{"compound": "ZnCdMgO3(1 0 0) surface", "space_group": "Imm2", "system": "10.0 Å thin film", "method": "MACE-MPA-0 (machine-learned potential)", "surface energy [J/m²]": 0.95}
{"compound": "rutile SnO2(1 0 0) surface", "space_group": "P4_2/mnm", "system": "9.7 Å thin film", "method": "HSE06@PBE", "calculated smallest direct gap [eV]": 2.921, "observed": "bulk SnO2 (P42/mnm): band gap = 3.5 eV (approximate)"}
{"compound": "Ni2LuB2C", "space_group": "I4/mmm", "system": "point defect Mn_Ni, sublattice concentration 1/10", "method": "r2SCAN+rVV10", "density of states within about 0.4 eV of the Fermi level [states/eV per atom]": 0.254}
{"compound": "NiCO3", "space_group": "R-3c", "method": "PBE", "remark": "not the ground state", "energy of formation [eV per atom]": -1.13, "observed": "formation enthalpy = -689.1 kJ/mol (single crystal, 298 K)"}